According to r2SCAN+rVV10, rhombohedral carbonyl sulfide (space group #160) (at p = 1.5 GPa) has a calculated band gap E_g of 4.70 eV.

At the DFT-PBEsol level, ZrSi2O6 (space group C2/m) shows a lowest Γ-point phonon frequency excluding acoustic modes (imaginary reported as negative) of 91.81 cm-1, a mean high-frequency relative permittivity of 4.101 and a directionally averaged long-wavelength refractive index of 2.025.

At the PET-MAD-S 1.6 (machine-learned potential) level, monoclinic Ag2PbZrS2Se2 (space group #5) shows a bulk elastic modulus of 26 GPa.

At the AM05 level, tetragonal ordered AlP0.5As0.5 (space group #115) (at p = 8 GPa) shows an atomic volume of 19.8 Å3/atom.

At the r2SCAN+rVV10 level, trigonal V2TiS5Te (space group #156) shows a density of states within about 0.2 eV of the Fermi energy of 0.329 states/eV per atom, a spin polarisation near the Fermi level of 5.79 % and a maximum spin magnetic moment on a single atom of 1.099 μ_B.

According to DFT-r2SCAN, orthorhombic Ga3AlPAs3 (space group #25) has a lowest Γ-point phonon frequency excluding acoustic modes (imaginary reported as negative) of 77.17 cm-1, a mean high-frequency relative permittivity of 10.10 and a directionally averaged long-wavelength refractive index of 3.177.

According to DFT-HSE06, MgZnCdSeTe2 (space group C2) has a calculated band gap E_g of 2.03 eV.

According to DFT-r2SCAN, orthorhombic Ga3BNAs3 (space group #38) has an E_f of -0.24 eV per atom.

According to LAK, cubic BaFeO3 (space group Pm-3m) (+2.4% biaxial strain in the (111) plane, other dimensions held) has a density of states within about 0.2 eV of the Fermi energy of 0.295 states/eV per atom, a spin polarisation near the Fermi level of -6.24 %, a maximum spin magnetic moment on a single atom of 3.692 μ_B, an E(ε) − E(0) of 13.66 meV per atom and an average of the two in-plane principal stresses (tension taken as positive) of 7.457 GPa.

According to r2SCAN+SOC, tetragonal RuAgZn2 (space group #123) has an atomic volume of 14.2 Å3/atom.

At the PET-OMat-S (machine-learned potential) level, orthorhombic HfZr2Co6Sn3 (space group #71) shows an atomic volume of 15.5 Å3/atom.

At the DFT-r2SCAN level, rhombohedral lead sesquioxide (space group #148) (remark: doubtful: it relaxed to a cell whose proportions differ from the given one's by over 8%) shows a calculated band gap E_g of 2.05 eV.

At the DFT-r2SCAN level, tetragonal Hg2MgSe2Te (space group #119) shows an ω_max(Γ) of the simulation cell of 274.1 cm-1.

According to DFT-PBEsol, Mg3Cu6Al2Ga (space group C2/m) has a theoretical density of 5.809 g/cc, a ⟨d_NN⟩ of 2.600 Å, an a of 8.615 Å, a cell length b of 5.923 Å, a unit cell dimension c of 6.720 Å and an interaxial angle β in the conventional cell of 105.5 degrees.

At the SevenNet-l3i5 (machine-learned potential) level, cubic Ca3GeO5 (space group #215) shows a polycrystalline longitudinal elastic wave velocity v_l of 6.039 km/s, a shear sound speed (polycrystalline) of 2.688 km/s and a Debye temperature derived from elastic moduli of 368.4 K.

According to DFT-HSE06, monoclinic Pb2Zn3CdO6 (space group #5) (remark: without LO-TO splitting) has a highest phonon wavenumber at q = 0 (without LO–TO splitting) of 591 cm-1.

According to PBEsol+DMFT, rhombohedral Ti2AuC (space group #166) has a long-time d-shell moment in the paramagnet (maximum over sites) of 0.098 μ_B, a maximum equal-time d-shell moment of 1.548 μ_B and a quasiparticle mass enhancement 1/Z of 1.100.

According to DFT-r2SCAN, tetragonal Ag2Pt5 (space group #139) has a lowest Γ-point phonon frequency excluding acoustic modes (imaginary reported as negative) of 39.32 cm-1.

According to rVV10, 1T-SnSe2 (space group P-3m1) (+0.75% uniaxial strain along [1-100]) has an E(ε) − E(0) of 0.355 meV per atom and a uniaxial stress σ (positive in tension) of 0.561 GPa.

According to DFT-HSE06, rhombohedral ordered PbS0.8Se0.2 (space group #166) has an atomic volume of 27.1 Å3/atom.

At the DFT-PBEsol level, orthorhombic WMoRu4Ir2 (space group #38) shows a Debye temperature derived from elastic moduli of 502.3 K.

At the DFT-r2SCAN level, orthorhombic Al6PAs5 (space group #21) (-0.75% (001) biaxial strain) shows an atomic volume of 22.3 Å3/atom.

According to DFT-HSE06, tetragonal CaCu2P (space group #119) has an atomic volume of 18.6 Å3/atom.

At the DFT-HSE06 level, tetragonal Nb3Si2 (space group #127) shows an E_f of -0.78 eV per atom.

At the DFT-r2SCAN level, orthorhombic bismuth phosphate (space group #63) (at p = 2 GPa) shows an ε(0) of 69.2.

At the DFT-PBEsol level, CaLa2Ru (space group P4/mmm) shows a density of states within about 0.2 eV of the Fermi energy of 1.147 states/eV per atom, a G_H of 6.58 GPa, a Young's modulus E in the Hill approximation of 18.57 GPa, a C11 of 69.02 GPa, a C12 of 21.04 GPa and a C13 of 20.14 GPa.

At the Stillinger-Weber (force field) level, tetragonal Hg3Zn4Se7 (space group #119) shows a G_H of 22.85 GPa, a Young's modulus E in the Hill approximation of 60.71 GPa, a C11 of 99.67 GPa, a C12 of 36.38 GPa, a C13 of 44.57 GPa and a C33 of 81.02 GPa.

According to WC, rhombohedral MgIn2PbCl6 (space group #146) has a harmonic average of the effective mass of holes over crystal directions of 4.273 m_e.

According to OFR2, tetragonal ScAu2Zn (space group #123) has an E_f of -0.57 eV per atom.

According to rVV10, rhombohedral hexabromodisilane (space group #148) (at p = 3 GPa) has a lowest Γ-point phonon frequency excluding acoustic modes (imaginary reported as negative) of 42.00 cm-1.

According to PET-OMat-S (machine-learned potential), rhombohedral ordered Ga0.5Al0.5N (space group #160) (uniaxial strain ∥ [11-20]: -0.5%) has an atomic volume of 11.2 Å3/atom.

According to DFT-PBEsol, tetragonal Hf4GaSi (space group #97) has an atomic volume of 18.7 Å3/atom.